Calculated properties

r2SCAN+SOC predicts that a TiNb3(110) slab [Fm-3m] (slab thickness = 18.4 Å) has a vacuum work function of 4.6 eV. PBEsol predicts that the (100) surface of Co3Pt3Ni2 [Immm] (7.3 Å film) has a vacuum work function of 5.1 eV. HISS predicts that the (311) surface of Sr2Rh [Fm-3m] (10.9 Å film) (remark: doubtful: the cells may differ in a second way, such as a distortion that only some of them made, so their differences needn't come from the stated change) has a vacuum work function of 2.5 eV. v2-sregTM gives a Ti3Ni2Si4(001) slab [C2/m] (slab thickness = 6.8 Å) a vacuum work function of 4.1 eV. r2SCAN predicts that an AgCu4(100) slab [P4/nmm] (slab thickness = 10.8 Å) (remark: doubtful: this method may have relaxed the cell to another structure than the given one) has a vacuum work function of 4.3 eV. r2SCAN gives an ordered HfAs0.5P0.5(10-10) slab [R-3m] (slab thickness = 5.3 Å) a vacuum work function of 4.1 eV. r2SCAN+D3(BJ)-ATM gives a Sc6BiO12(10-11) slab [R-3] (slab thickness = 11.9 Å) a vacuum work function of 6.7 eV. rVV10 gives a two-dimensional crystal of Sb2S2Te [R3m] (3L) (remark: doubtful) a vacuum work function of 4.3 eV. HSE06 gives a slab model of the (110) surface of Ba3Ag5 (≈9 Å thick, Ba → La substitution at the outermost Ba sites) a vacuum work function of 2.9 eV. r2SCAN+rVV10+SOC predicts that a Zr3RuRh2(10-10) slab [P-3m1] (slab thickness = 11.9 Å) has a vacuum work function of 3.8 eV. r2SCAN+SOC gives the (100) surface of BaAg2Zn2 [I4/mmm] (9.4 Å film) a vacuum work function of 3.2 eV. HSE06 predicts that a Ta7Mo(11-20) slab [R-3m] (slab thickness = 4.6 Å) has a vacuum work function of 4.7 eV. PBEsol gives a slab model of the (001) surface of calcium iridate (CaIrO3) (≈10 Å thick, O → Se substitution at the outermost O sites) a vacuum work function of 4.3 eV. HSEsol gives the (110) surface of Fe6CoPt2Ni [P4mm] (7.7 Å film) a vacuum work function of 4.8 eV. PBEsol gives a HfZrAuAg(110) slab [P4mm] (slab thickness = 9.8 Å) a vacuum work function of 4.3 eV. PBEsol gives a LaSc2Ga4(100) slab [Immm] (slab thickness = 4.1 Å) a vacuum work function of 3.6 eV.